Computed values

With r²SCAN, we obtain for MgBr2 (I-42d) a me* of 0.37 m_0.
Calculations on Ni2P4Pd2Ti3 (Pm, #6) with r²SCAN yield a DOS near EF (about ±0.4 eV) of 0.401 states/eV per atom.
With r²SCAN, we obtain for Sc5Pt4Li (P4/mmm) (-2.4% biaxial strain in the (001) plane, other dimensions held) a DOS near EF (about ±0.2 eV) of 0.659 states/eV per atom and an average of the two in-plane principal stresses (tension taken as positive) of -7.031 GPa.
With HSE, we obtain for AlGaTe3 (Pmm2, #25) a computed minimum direct band gap of 1.195 eV and a reciprocal of the direction-averaged inverse hole effective mass of 0.597 m_0.
Calculations on ordered Ge0.2Si0.8C (P3m1, #156) with GGA-PBEsol yield a me* of 0.36 m_0.
With GGA-PBEsol, we obtain for B3La2V2 (C2/m, #12) a computed band gap of 0.0 eV.
With r²SCAN, we obtain for CGe3Si2 (Cm, #8) a DOS near EF (about ±0.2 eV) of 0.060 states/eV per atom.
Calculations on NbMo3Se6Te2 (P3m1) (at 6 GPa) with TM yield a DOS near EF (about ±0.4 eV) of 0.296 states/eV per atom.
Calculations on CaH2S2 (P-3m1) (on the lattice of SrH2S2) with vdW-DF yield a computed minimum direct band gap of 3.640 eV.
With G0W0+BSE, we obtain for GeIn2O6Zn (R3, #146) (-2.4% uniaxial strain along [0001]) a 589 nm refractive index with excitonic contributions included of 2.103.
With HSE, we obtain for Al4CuNi2 (R-3m, #166) a DOS near EF (about ±0.2 eV) of 0.264 states/eV per atom.
Calculations on ordered Sc2Se1.5Te1.5 (R-3m, #166) with r2SCAN+D3(BJ) yield a cell volume per atom of 27 Å3/atom.
Calculations on Hg4P2BrCl (I-4) with vdW-DF2 yield a computed band gap of 0.5 eV.
With GGA-PBEsol, we obtain for Mn3Fe3Ga2 (Pmmm) a cell volume per atom of 12 Å3/atom.
With r2SCAN+rVV10, we obtain for GeHgTe (P3m1, #156) a bulk modulus B of 23 GPa.
With HSE, we obtain for La7YO12 (Pm) (at 6 GPa) an absorption edge at α = 10 μm⁻¹ of 5.348 eV, an optical reflectivity at a wavelength of 589 nm of 13.16 %, a real part of the complex refractive index at 589 nm of 2.139, an extinction coefficient at 589 nm of 0.000, a real part of the complex refractive index at 193 nm of 2.769 and an extinction coefficient at 193 nm of 0.493.